Q: What does r2SCAN on r2SCAN+rVV10 geometries give for a free-standing (100) film of 6 cation layers cut from polar orthorhombic (Pca21) ZrO2 (polar axis c, 1×2 cell, bare, doped with 1 La for Zr and 1 F for O per 51 Å² cell, dopants in the middle layers) (remark: not checked against measurements)?
A: The La dopant solution energy vs. hexagonal La2O3 and HF taken in and monoclinic ZrO2 and H2O expelled is -0.304 eV per La and the absolute difference in vacuum-level step between the doped and undoped films is 0.28 eV.

Q: What does PBEsol on r2SCAN+rVV10 geometries give for a free-standing (111) slab of polar orthorhombic (Pca21) HfO2 with 6 cation layers (polar axis c, 1×2 cell, with 2 × (OH⁻ added on the positive face and H⁺ added on the negative face), doped with 2 La for Hf and 1 O vacancy per 90 Å² cell, dopants in the outermost cation layer at the polarization's negative face) (remark: not checked against measurements; includes a lasting rearrangement of the host)?
A: The dopant solution energy (source: hexagonal La2O3, sink: monoclinic HfO2) is -1.013 eV per La.

Task: estimate the LDA on r2SCAN+rVV10 geometries result for a freestanding (001)-oriented monoclinic Hf0.5Zr0.5O2 (P21/c) thin film with a thickness of 6 cation layers (Hf and Zr in alternate planes, 2×1 cell, bare, doped with 2 La for Hf and 1 O vacancy per 53 Å² cell, dopants in the outermost cation layer at the face with the lower vacuum level before doping) (remark: not checked against measurements; includes a lasting rearrangement of the host).
Answer: dopant solution energy (source: hexagonal La2O3, sink: monoclinic HfO2) -0.999 eV per La and doping-induced change in the vacuum-level step (face with the higher undoped vacuum level minus face with the lower) 1.59 eV